crystal & symmetry & system & theory & result \\
\hline
Co$_5$Ge & P4/mmm & - & r²SCAN & calculated density 8.96 g cm⁻³; formation energy with respect to competing phases 74 meV atom⁻¹; atomization energy per atom 4.55 eV/atom; density of states at the Fermi level 0.66 per eV per atom \\
Cu6Ge5O14(SO4) & P1 & - & r2SCAN+U & heat of formation -1.33 eV/atom \\
Sr2Ga2Se5 & Pna21 & - & r²SCAN & modulus of rigidity 16 GPa; Young modulus 42 GPa \\
CaPdAs & I4$_1$md & (112)-oriented surface & r²SCAN & r2SCAN molecular adsorption energy of H$_2$ -0.10 eV \\
KTa(BO$_3$)$_2$ & Pa$\bar{3}$ & (100)-oriented surface & r²SCAN & surface energy 0.40 J/m2 \\
NiZn$_{15}$Si$_{16}$P$_{32}$ & P2 & - & r²SCAN & heat of formation -0.39 eV/atom \\
Ca3Co2Ge3O12 & Ia-3d & - & r2SCAN+U & modulus of rigidity 67 GPa; Young modulus 174 GPa \\
Tl$_2$ZrS$_3$ & P2$_1$/m & - & the study of doping limits (r2SCAN+rVV10, against HSE06's band edges) & upper limit of the Fermi level under n-type doping, measured down from the CBM -0.08 eV; p-type doping limit relative to the valence band maximum -0.42 eV \\
InHf$_3$S$_6$ & P$\bar{3}$1m & point defect H$_{\mathrm{i}}$ & r²SCAN & binding energy of a single interstitial H atom -0.41 eV; volume change on inserting one H atom 38.0 Å^3; ΔM$_{tot}$ of the cell on adding one H atom 0.00 μB \\
La$_3$YO$_6$ & Ibca & - & PBE0 & average volume per atom 17.4 Å^3/atom \\
ScHf$_4$Ir$_2$Cu$_3$Sn$_2$Ge$_3$ & C2 & - & r²SCAN & B$_0$ 132 GPa \\
Ba3Sr2BiCuTi5O18 & P3m1 & - & r²SCAN & total magnetic moment per atom 0.00 μB per atom \\